With r²SCAN on r²SCAN+rVV10 geometries, we obtain for a Hf atom (bonded to 4 N, and to C of the surface) of intact adsorbed Hf(NMe2)4 on bare (11$\bar{2}$0) face of 4H-SiC (coverage 0.93 per nm²) (remark: partly dissociated, with a bond stretched by over 18%) a Q$_{Bader}$ of Hf (ground state) of 2.32 e. Calculations on a surface Hf atom (bonded to 6 O, and to I of the adsorbate; 1.8 Å below the adsorbate-free surface's top heavy atom; one of 2 alike) beside intact adsorbed SiI4 on hydroxylated m-HfO$_{2}$($\bar{1}$11) with terminal and bridging OH coverages of 2.3 and 2.3 nm⁻² (coverage 0.76 per nm²) with r²SCAN on r²SCAN+rVV10 geometries (remark: partly dissociated, with a bond stretched by over 18%; at best metastable, as a reacted form is lower) yield a Q$_{Bader}$ of Hf (ground state) of 2.62 e, a q$_{Bader}$(Hf) with the core hole (hole charge included) of 2.73 e and a spread of the Hf 4f7/2 initial-state shifts across like atoms (highest minus lowest) of 0.12 eV. Calculations on a Hf atom (bonded to 4 Cl, and to O of the surface) of intact adsorbed HfCl4 on α-quartz SiO$_{2}$(10$\bar{1}$0) surface with vicinal silanols at 7.6 per square nanometre (coverage 0.76 per nm²) with r²SCAN on r²SCAN+rVV10 geometries yield a Q$_{Bader}$ of Hf (ground state) of 2.40 e, a q$_{Bader}$(Hf) with the core hole (hole charge included) of 2.41 e and an adsorbate's uptake of Bader electrons in response to core ionisation (overstates the charge transfer) of 0.12. Calculations on substitutional Hf on the Ru site in RuSi [Pm$\bar{3}$m] with r2SCAN yield a Bader charge on Hf of 1.33 e, a local magnetic moment on Hf of 0 μ_B, a relaxation volume ΔV$_{rel}$ of 9.9 Å³, a minimum Hf-Si distance of 2.62 angstrom and a minimum Hf-Ru distance of 2.95 angstrom. With r2SCAN, we obtain for Ca on La's site next to Hf on Al's site in rhombohedral LaAlO3 [R-3c] (charge 0, atom: Hf with 6 O at 2.00 to 2.04 Å, part of the defect) a QTAIM atomic charge of Hf in the ground state of 2.53 e. With r2SCAN, we obtain for the La-N pair (La$_{\mathrm{Hf}}$–N$_{\mathrm{O}}$) in HfZrO$_{4}$ [Pc] (polar orthorhombic phase, Hf and Zr in alternate (001) planes, charge +2, on the O site with 2 Hf at 2.12 to 2.24 Å and 2 Zr at 2.15 to 2.26 Å, atom: Hf with 7 O at 1.96 to 2.80 Å and 1 N at 2.13 Å, 2.1 Å from the defect) a QTAIM atomic charge of Hf in the ground state of 2.56 e and a change in Hf Bader charge relative to the perfect crystal of -0.10 e. Calculations on a Hf atom (bonded to 6 O at 2.00 to 2.34 Å and 1 Cl at 2.62 Å; bonded to the added Cl; 2.9 Å into the orthorhombic Hf0.5Zr0.5O2 from the electrode's outer plane that the polarization points towards) at interstitial Cl (1.5 Å into the orthorhombic Hf0.5Zr0.5O2 from the electrode's outer plane that the polarization points towards) in a stack of TiN(111)/Hf$_{0.5}$Zr$_{0.5}$O$_{2}$ (orthorhombic)/TiN(111) + 5.6 O/nm² with r2SCAN (remark: one small model of the interface; the oxide has a head-to-head domain wall; includes a wider rearrangement of the stack; atoms move off their sites) yield a topological (Bader) charge of Hf in the ground state of 2.65 e and a change in the atom's electron count on creating its core hole, for bands within about 1 eV of the Fermi level of 0.76. With r2SCAN, we obtain for (100) cleavage through a layer of substitutional Hf on Mo sites in Mo [Im$\bar{3}$m] (2.52 Hf per nm² or 1 per 4 primitive cells of the plane, neutral cell, cut between atomic planes 1.58 Å apart, with Hf in the crystal before cleaving) (remark: r2SCAN probably overstates the clean faces' magnetism) a Bader charge on Hf of 1.14 e, a minimum Hf-Mo distance of 2.774 angstrom and a length increase ΔL perpendicular to the sheet of 0.06 angstrom.